First-principles data

| Compound | Space group | System | Functional | Remark | Result |
|---|---|---|---|---|---|
| CdHgSeTe | P3m1 | -1% uniaxial strain along [0001] | PET-OMAD-S (machine-learned potential) | - | minimum optical phonon frequency ω_min at the Γ point (imaginary modes negative) 18.55 cm-1 |
| CdPbSeTe | P3m1 | - | MACE-MPA-0 (machine-learned potential) | without LO-TO splitting | maximum zone-center phonon frequency (no LO-TO splitting) 140 cm-1 |
| BaCaO6Zr2 | Pmm2 | - | DFT (LDA) | - | V/N 14.1 Å³/atom |
| Al3O6Ti | R3 | - | DFT-PBEsol | - | density 4.117 g/cm3; nearest-neighbor distance averaged over all atoms 1.880 angstrom; unit cell dimension a 4.874 angstrom; c 13.22 angstrom; average distance from the Ti site to its 3 nearest neighbors 1.979 angstrom |